Simulation summary

Q: What does transition-state theory on HSE06-D3(BJ)//r²SCAN+rVV10 with a ωB97M-V cluster correction give for the reaction H2(g) + Cl* → H* + HCl(g) (exchange with a surface group; the two bonds swap partners) at a surface Si atom on Cl-covered Si(111) (1.15 nm² cell) (remark: not checked against measurements; a higher saddle may lie on the way)?
A: The log10 of the reaction rate per free site in s⁻¹ from the gas at 1 Torr and 400 °C is -14.5, the log10 of the reaction rate per free site in s⁻¹ from the gas at 1 Torr and 600 °C is -10.2, the log10 of the reaction rate per free site in s⁻¹ from the gas at 1 Torr and 800 °C is -7.5 and the log10 of the reaction rate per free site in s⁻¹ from the gas at 1 Torr and 1000 °C is -5.7.

Q: What does transition-state theory on rev-vdW-DF2//r²SCAN+rVV10 give for the reaction PH3(g) + H* → PH2* + H2(g) (exchange with a surface group; the two bonds swap partners) at a surface Ge atom next to Ge on Si(001)-(2×1):H (2.36 nm² slab cell) (remark: not checked against measurements)?
A: The log10 of the reaction rate per free site in s⁻¹ from the gas at 1 Torr and 400 °C is -10.0, the log10 of the reaction rate per free site in s⁻¹ from the gas at 1 Torr and 600 °C is -7.0, the log10 of the reaction rate per free site in s⁻¹ from the gas at 1 Torr and 800 °C is -5.0 and the log10 of the reaction rate per free site in s⁻¹ from the gas at 1 Torr and 1000 °C is -3.6.

Q: What does transition-state theory on RPBE//r²SCAN+rVV10 give for the etch step (*Ge)3GeF + H2O(g) → (*Ge)2GeF(OH) + *GeH (H2O breaking the Ge-Ge back bond) on Ge(111):H (1 H per top Ge) (periodic slab with a lateral area of 1.25 nm²) (remark: r2SCAN+rVV10 missed its lab check on barriers)?
A: The log10 of the reaction rate per free site in s⁻¹ from the gas phase at 1 Torr and 25 °C is -33.1, the log10 of the reaction rate per free site in s⁻¹ from the gas phase at 1 Torr and 250 °C is -17.9 and the log10 of the reaction rate per free site in s⁻¹ from the gas phase at 1 Torr and 600 °C is -9.7.

Task: estimate the transition-state theory on r²SCAN+rVV10 result for the reaction O-ZrCl3* + NH3 → O-ZrCl2(NH2)* + HCl (co-reactant's ligand exchange; following O-H* + ZrCl4 → O-ZrCl3* + HCl; the grafted Zr is bonded to one O and one OH of the surface) on α-cristobalite SiO2(101) with 4.9 single Si-OH groups per nm² (1.63 nm² slab cell) (remark: this method missed its lab check on barriers; the products lie above the transition state).
Answer: log10 of the reaction rate per free site in s⁻¹ from the gas at 1 Torr and 300 °C -2.2, log10 of the reaction rate per free site in s⁻¹ from the gas at 1 Torr and 400 °C -1.5, log10[k(100 °C)/s⁻¹], starting from the adsorbed state -8.9, log10[k(200 °C)/s⁻¹], starting from the adsorbed state -4.2, log10[k(300 °C)/s⁻¹], starting from the adsorbed state -1.1 and log10[k(400 °C)/s⁻¹], starting from the adsorbed state 1.1